DFT results

| compound | symmetry | theory | remark | second-order elastic constant C44 [GPa] | Poisson's ratio (Voigt–Reuss–Hill average) | longitudinal wave speed cL in a polycrystal [km/s] | aggregate shear-wave velocity VS [km/s] | elastic-constant Debye temperature TD [K] |
|---|---|---|---|---|---|---|---|---|
| Be2Hg2Zn3Te7 | R3m | PET-OMat-S (machine-learned potential) | - | 15.70 | 0.309 | 3.319 | 1.746 | 188.2 |
| In2Cd2O5 | R3m | MACE-MPA-0 (machine-learned potential) | - | 23.87 | 0.396 | 4.853 | 2.016 | 273.3 |
| Ga2Zn2Ir2TiHf | P-4m2 | DFT (PBEsol) | - | 90.11 | 0.395 | 4.334 | 1.806 | 247.5 |
| InCaGeH | P3m1 | SevenNet-l3i5 (machine-learned potential) | doubtful: it relaxed to a cell whose proportions differ from the given one's by over 8% | 12.76 | 0.354 | 3.655 | 1.737 | 210.2 |